Calculated properties

According to GGA-PBEsol, the CoFe3NiPd (010) surface (Cm) (7.2 Å slab) has a ⟨d_NN⟩ of 2.424 angstrom, a slab thickness between the outermost nuclei of 5.582 angstrom and a shortest interatomic distance of 2.375 angstrom. According to GGA-PBE, the AuBi2 (111) surface (Fm-3m) (16.4 Å slab) has a ⟨d_NN⟩ of 3.060 angstrom, a slab thickness between the outermost nuclei of 14.33 angstrom and a shortest interatomic distance of 3.045 angstrom. According to GGA-PBEsol, the (110) surface of half-Heusler ZrNiSn (F-43m) (6.4 Å film) has a ⟨d_NN⟩ of 2.560 angstrom, a slab thickness between the outermost nuclei of 4.513 angstrom and a shortest interatomic distance of 2.505 angstrom. According to GGA-PBE, the O4TiW (100) surface (Imm2) (4.0 Å slab) has a ⟨d_NN⟩ of 1.855 angstrom, a slab thickness between the outermost nuclei of 2.412 angstrom and a shortest interatomic distance of 1.845 angstrom. At the GGA-PBE level, the FeB-type HfSi (001) surface (10.5 Å slab) shows a ⟨d_NN⟩ of 2.570 angstrom, a slab thickness between the outermost nuclei of 9.531 angstrom and a shortest interatomic distance of 2.430 angstrom. According to LDA, the SSeZn2 (11-20) surface (P3m1) (3.8 Å slab) has a ⟨d_NN⟩ of 2.256 angstrom, a slab thickness between the outermost nuclei of 2.470 angstrom and a shortest interatomic distance of 2.207 angstrom. According to GGA-PBEsol, the C2NbTa (010) surface (R-3m) (6.3 Å slab) has a ⟨d_NN⟩ of 2.120 angstrom, a slab thickness between the outermost nuclei of 4.707 angstrom and a shortest interatomic distance of 2.063 angstrom. According to GGA-PBE, the AgAsFe (001) surface (P4/nmm) (12.2 Å slab) (remark: doubtful) has a ⟨d_NN⟩ of 2.485 angstrom, a slab thickness between the outermost nuclei of 10.04 angstrom and a shortest interatomic distance of 2.364 angstrom. At the GGA-PBE level, the β-P4Ru (001) surface (11.7 Å slab) shows a ⟨d_NN⟩ of 2.230 angstrom, a slab thickness between the outermost nuclei of 10.80 angstrom and a shortest interatomic distance of 2.197 angstrom. At the GGA-PBEsol level, the FeNi (11-20) surface (P-6m2) (6.2 Å slab) shows a ⟨d_NN⟩ of 2.408 angstrom, a slab thickness between the outermost nuclei of 4.897 angstrom and a shortest interatomic distance of 2.396 angstrom. According to GGA-PBE, the HfSi4Ti (010) surface (Amm2) (5.4 Å slab) has a ⟨d_NN⟩ of 2.521 angstrom, a slab thickness between the outermost nuclei of 3.877 angstrom and a shortest interatomic distance of 2.369 angstrom. At the GGA-PBE level, a sheet of Bi6S2SeTe6 shows a ⟨d_NN⟩ of 3.054 angstrom, a distance between the outermost atomic planes of 7.155 angstrom, an a-axis length of 7.451 angstrom, an average nearest-neighbor distance around Se (CN = 6) of 3.093 angstrom and an average nearest-neighbor distance around S (CN = 6) of 3.052 angstrom. At the GGA-PBE level, the (010) surface of Ta3Nb (Cmmm) (4.7 Å film) shows a ⟨d_NN⟩ of 2.708 angstrom, a slab thickness between the outermost nuclei of 2.167 angstrom and a shortest interatomic distance of 2.668 angstrom. According to GGA-PBE, the NiSi2Zr (100) surface (Pmn2_1) (5.8 Å slab) has a ⟨d_NN⟩ of 2.452 angstrom, a slab thickness between the outermost nuclei of 4.158 angstrom and a shortest interatomic distance of 2.305 angstrom. According to GGA-PBEsol, the B4MoNb (11-20) surface (P6/mmm) (6.2 Å slab) has a ⟨d_NN⟩ of 1.944 angstrom, a slab thickness between the outermost nuclei of 4.637 angstrom and a shortest interatomic distance of 1.713 angstrom. At the GGA-PBEsol level, the Co2Fe (001) surface (I4/mmm) (10.6 Å slab) shows a ⟨d_NN⟩ of 2.449 angstrom, a slab thickness between the outermost nuclei of 8.801 angstrom and a shortest interatomic distance of 2.424 angstrom. At the GGA-PBE level, the chalcopyrite InLiTe2 (110) surface (9.2 Å slab) shows a ⟨d_NN⟩ of 2.748 angstrom, a slab thickness between the outermost nuclei of 7.670 angstrom and a shortest interatomic distance of 2.677 angstrom. At the GGA-PBEsol level, the (010) surface of GeSi2C2Sn (Cm) (6.9 Å film) shows a ⟨d_NN⟩ of 1.968 angstrom, a slab thickness between the outermost nuclei of 6.289 angstrom and a shortest interatomic distance of 1.784 angstrom. According to r²SCAN, the (10-10) surface of Cu2InAlO4 (P-3m1) (10.6 Å film) has a ⟨d_NN⟩ of 1.883 angstrom, a slab thickness between the outermost nuclei of 10.40 angstrom and a shortest interatomic distance of 1.815 angstrom. According to PBE+D3(BJ), a sheet of MoTe2 (P2_1/m) (2 layers thick) has a ⟨d_NN⟩ of 2.732 angstrom. At the r²SCAN level, the BrO3Rb (11-20) surface (R3m) (9.2 Å slab) shows a ⟨d_NN⟩ of 1.923 angstrom, a slab thickness between the outermost nuclei of 8.377 angstrom and a shortest interatomic distance of 1.653 angstrom. According to GGA-PBEsol, the HfN4Ti2Zr (100) surface (I4/mmm) (11.0 Å slab) has a ⟨d_NN⟩ of 2.136 angstrom, a slab thickness between the outermost nuclei of 8.949 angstrom and a shortest interatomic distance of 2.035 angstrom. According to GGA-PBEsol, the PtSSn (001) surface (P2_13) (6.1 Å slab) has a ⟨d_NN⟩ of 2.387 angstrom, a slab thickness between the outermost nuclei of 4.250 angstrom and a shortest interatomic distance of 2.337 angstrom. According to r²SCAN, the K2S (111) surface (Fm-3m) (17.0 Å slab) has a ⟨d_NN⟩ of 3.205 angstrom, a slab thickness between the outermost nuclei of 14.96 angstrom and a shortest interatomic distance of 3.199 angstrom. According to GGA-PBE, the C3Hf2Zr (10-10) surface (P-3m1) (8.6 Å slab) has a ⟨d_NN⟩ of 2.200 angstrom, a slab thickness between the outermost nuclei of 7.206 angstrom and a shortest interatomic distance of 2.137 angstrom. At the GGA-PBEsol level, a (001) film of O3SnZn (approximately 12 Å thick, with S on the outermost O sites) shows a ⟨d_NN⟩ of 2.002 angstrom, a distance between the outermost atomic planes of 11.49 angstrom and a d_NN between a substituted site and the rest of the film of 2.407 angstrom. According to GGA-PBE, the GeO4Sn (100) surface (Cmmm) (9.8 Å slab) has a ⟨d_NN⟩ of 1.929 angstrom, a slab thickness between the outermost nuclei of 9.240 angstrom and a shortest interatomic distance of 1.833 angstrom. At the PBE+D3(BJ) level, a sheet of Te4TiZr (P2/m) (layer number N = 1) shows a ⟨d_NN⟩ of 2.802 angstrom, a distance between the outermost atomic planes of 3.640 angstrom, an a-axis length of 3.782 angstrom and a cell parameter along the b axis of 6.602 angstrom. At the GGA-PBE level, the OZn (10-10) surface (14.2 Å slab) shows a ⟨d_NN⟩ of 1.954 angstrom, a slab thickness between the outermost nuclei of 12.30 angstrom and a shortest interatomic distance of 1.865 angstrom. At the GGA-PBE level, the (11-20) surface of InAl2Sb3 (P3m1) (6.7 Å film) shows a ⟨d_NN⟩ of 2.718 angstrom, a slab thickness between the outermost nuclei of 5.301 angstrom and a shortest interatomic distance of 2.674 angstrom. According to GGA-PBEsol, the Ga4Ni3 (001) surface (C2/m) (9.1 Å slab) has a ⟨d_NN⟩ of 2.372 angstrom, a slab thickness between the outermost nuclei of 7.404 angstrom and a shortest interatomic distance of 2.339 angstrom. At the GGA-PBEsol level, the (11-20) surface of RuNiGe4 (R-3m) (8.1 Å film) shows a ⟨d_NN⟩ of 2.432 angstrom, a slab thickness between the outermost nuclei of 6.172 angstrom and a shortest interatomic distance of 2.376 angstrom.